crystal, space group, functional, result
LaPdSn2, Cmcm, r²SCAN, Sn 5s electron count per atom (filled states) 1.3; occupied Sn 5s band centre relative to EF -7.76 eV; Sn 5p electron count per atom (filled states) 2.7; occupied Sn 5p band centre relative to EF -2.89 eV
Cl7Nb3O5Rb2, #15, r²SCAN, Rb 4p electron count per atom (filled states) 6.0; DOS-weighted average of E − E_VBM over occupied Rb 4p states -8.39 eV; Nb 4d electron count per atom (filled states) 2.6; DOS-weighted average of E − E_VBM over occupied Nb 4d states -3.26 eV; O 2p electron count per atom (filled states) 4.7; DOS-weighted average of E − E_VBM over occupied O 2p states -2.52 eV
Al2BaMg6, #123, r²SCAN, Ba 5p electron count per atom (filled states) 6.0; occupied Ba 5p band centre relative to EF -13.56 eV; Al 3p electron count per atom (filled states) 3.3; occupied Al 3p band centre relative to EF -1.80 eV
Ca3N2OZn, #123, r²SCAN, Zn 3d electron count per atom (filled states) 9.9; DOS-weighted average of E − E_VBM over occupied Zn 3d states -7.26 eV; O 2p electron count per atom (filled states) 5.4; DOS-weighted average of E − E_VBM over occupied O 2p states -3.30 eV; N 2p electron count per atom (filled states) 4.8; DOS-weighted average of E − E_VBM over occupied N 2p states -1.89 eV
Ga6Mg5, #193, r²SCAN, Ga 4s electron count per atom (filled states) 1.4; occupied Ga 4s band centre relative to EF -5.99 eV; Ga 4p electron count per atom (filled states) 2.7; occupied Ga 4p band centre relative to EF -3.21 eV
CsFeInH6, P312, r²SCAN, Cs 5p electron count per atom (filled states) 5.9; DOS-weighted average of E − E_VBM over occupied Cs 5p states -9.45 eV; Fe 3d electron count per atom (filled states) 7.2; DOS-weighted average of E − E_VBM over occupied Fe 3d states -0.90 eV; In 5s electron count per atom (filled states) 1.0; DOS-weighted average of E − E_VBM over occupied In 5s states -6.00 eV
BiSb2, #164, r²SCAN+rVV10, Sb 5p electron count per atom (filled states) 3.2; occupied Sb 5p band centre relative to EF -3.19 eV
GaPd2Sc3, #123, r²SCAN, Ga 4p electron count per atom (filled states) 2.5; occupied Ga 4p band centre relative to EF -2.46 eV
Sr2ZrPd3As4, P-4m2, r²SCAN, As 4p electron count per atom (filled states) 3.9; occupied As 4p band centre relative to EF -3.69 eV
Li2Pb3S6U, #12, r²SCAN, S 3p electron count per atom (filled states) 4.7; DOS-weighted average of E − E_VBM over occupied S 3p states -2.82 eV
AlHf5In2, #139, r²SCAN, Hf 5d electron count per atom (filled states) 3.1; occupied Hf 5d band centre relative to EF -1.68 eV; In 5s electron count per atom (filled states) 1.0; occupied In 5s band centre relative to EF -6.27 eV; In 5p electron count per atom (filled states) 2.3; occupied In 5p band centre relative to EF -3.16 eV
Ba2Zn3Ga4Sn, P-4m2, r²SCAN, Ga 4p electron count per atom (filled states) 2.8; occupied Ga 4p band centre relative to EF -2.50 eV; Sn 5s electron count per atom (filled states) 1.3; occupied Sn 5s band centre relative to EF -7.66 eV; Sn 5p electron count per atom (filled states) 2.9; occupied Sn 5p band centre relative to EF -3.43 eV